{"compound": "Ag₂Zn₃Al₂", "space_group": "C2/m", "system": "cadmium dopant on an aluminum site, 1 of 8 replaced", "method": "mBEEF", "remark": "doubtful: it includes the strain energy of another functional's geometry", "substitution energy [eV]": 0.22}
{"compound": "chalcopyrite CuBS₂", "system": "nickel dopant on a copper site, 1 of 8 replaced", "method": "HSE06 hybrid DFT", "remark": "doubtful: it includes the strain energy of another functional's geometry", "substitution energy [eV]": -0.35}
{"compound": "ordered In₀.₅Ga₂.₅NAs₂", "space_group": "Pm", "system": "bismuth dopant on an arsenic site (site 3 of 4), 1 of 8 replaced", "method": "DFT-LDA", "remark": "doubtful: it includes the strain energy of another functional's geometry", "substitution energy [eV]": 1.33}
{"compound": "Ti2GaC MAX phase", "space_group": "P63/mmc", "system": "Br substituting for C, 1 in 8", "method": "DFT-LDA", "remark": "doubtful: it includes the strain energy of another functional's geometry", "substitution energy [eV]": 3.15}
{"compound": "Y₂AgCu₄Ga₃", "space_group": "C222", "system": "tin dopant on a gallium site (4-fold site), 1 of 9 replaced", "method": "DFT (PBEsol)", "substitution energy [eV]": -0.12}
{"compound": "La₂Pt₃GaSi₄", "space_group": "C222", "system": "barium dopant on a lanthanum site, 1 of 6 replaced", "method": "PET-OMAD-S (machine-learned potential)", "substitution energy [eV]": 1.46}
{"compound": "La₅Ga₂", "space_group": "C2/c", "system": "indium dopant on a gallium site, 1 of 8 replaced", "method": "MACE-MPA-0 (machine-learned potential)", "substitution energy [eV]": -0.03}
{"compound": "Ga2PAs", "space_group": "P1", "system": "Ge substituting for Ga (site 3 of 4), under +2% of biaxial strain in the (010) plane ({110} on the underlying cubic axes), 1 in 16", "method": "HSE06 hybrid DFT", "remark": "doubtful: it includes the strain energy of another functional's geometry", "substitution energy [eV]": 2.03}
{"compound": "Ti₂ZrMoSe₈", "system": "sulfur dopant on a selenium site (next to 1 Mo and 2 Ti) in a sheet, 1 of 16 replaced", "method": "r²SCAN+D3(BJ)-ATM", "remark": "doubtful: it includes the strain energy of another functional's geometry", "substitution energy [eV]": -0.40}
{"compound": "Ni₃Ga₂Al", "space_group": "P3̄m1", "system": "silicon dopant on a gallium site, 1 of 12 replaced", "method": "DFT (PBEsol)", "substitution energy [eV]": -0.34}
{"compound": "ordered In₀.₇₅Ga₀.₂₅P₀.₂₅Sb₀.₇₅", "space_group": "P1", "system": "silicon dopant on a phosphorus site, 1 of 4 replaced", "method": "PET-OMat-S+D3(BJ) (machine-learned potential)", "substitution energy [eV]": 0.99}
{"compound": "CuTa₂O₆", "space_group": "Immm", "system": "tin dopant on a tantalum site, 1 of 8 replaced", "method": "r²SCAN+D3(BJ)-ATM", "substitution energy [eV]": 6.23}
{"compound": "ordered NbAs₀.₃₇₅P₀.₆₂₅", "space_group": "Amm2", "system": "oxygen dopant on a phosphorus site (site 4 of 4), 1 of 10 replaced", "method": "r2SCAN meta-GGA", "substitution energy [eV]": -0.24}
{"compound": "Cd3Hg2Se2Te3", "space_group": "Cm", "system": "Bi substituting for Te (next to 4 Cd), 1 in 9", "method": "PET-OMat-S (machine-learned potential)", "substitution energy [eV]": 1.82}
{"compound": "Mg₄Pt₂PdAu", "space_group": "R3̄m", "system": "silver dopant on a platinum site, 1 of 8 replaced", "method": "r²SCAN+SOC", "remark": "doubtful: it includes the strain energy of another functional's geometry", "substitution energy [eV]": 1.31}
{"compound": "LaPt2Zn3", "space_group": "P6/mmm", "system": "Ag substituting for Zn, 1 in 18", "method": "SevenNet-0 (machine-learned potential)", "substitution energy [eV]": 0.47}
{"compound": "Sc₂Ag₃Ga₂", "space_group": "C2/m", "system": "zinc dopant on a gallium site, 1 of 8 replaced", "method": "PET-OMat-S (machine-learned potential)", "substitution energy [eV]": 0.26}
{"compound": "Nb₈CN₃", "space_group": "P3̄m1", "system": "oxygen dopant on a nitrogen site (site 2 of 2), 1 of 12 replaced", "method": "r2SCAN meta-GGA", "substitution energy [eV]": -0.58}
{"compound": "stannite Cu₂CdSnTe₄", "system": "tantalum dopant on a copper site, 1 of 8 replaced", "method": "BLYP", "remark": "doubtful: it includes the strain energy of another functional's geometry", "substitution energy [eV]": 1.15}
{"compound": "Mg2Rh", "space_group": "I4/mcm", "system": "Li substituting for Mg, 1 in 16", "method": "r²SCAN+SOC", "substitution energy [eV]": 0.70}
{"compound": "Cs₂CaCl₂I₂", "space_group": "I4/mmm", "system": "bromine dopant on an iodine site, 1 of 10 replaced", "method": "r²SCAN+D3(BJ)", "substitution energy [eV]": -0.45}
{"compound": "Pd₂Cu₃Ga₈", "space_group": "Cmmm", "system": "zinc dopant on a gallium site (next to 4 Cu, 4 Ga and 2 Pd), 1 of 16 replaced", "method": "r²SCAN+SOC", "remark": "doubtful: it includes the strain energy of another functional's geometry", "substitution energy [eV]": -0.01}
{"compound": "L12 AuCu₃", "space_group": "Pm3̄m", "system": "palladium dopant on a gold site, 1 of 8 replaced", "method": "DFT (PBEsol)", "remark": "doubtful", "substitution energy [eV]": -0.38}
{"compound": "γ-Nb₄N₃", "space_group": "I4/mmm", "system": "selenium dopant on a nitrogen site (site 1 of 2), 1 of 15 replaced", "method": "DFT (PBEsol)", "substitution energy [eV]": 4.42}